First-principles data

compound; space group; system; theory; ionization potential [eV]
vacancy-ordered double perovskite Rb2PdCl6; Fm-3m; (111) surface, ending in RbCl3 over Pd, from the bulk band edges; r2SCAN+rVV10; 7.0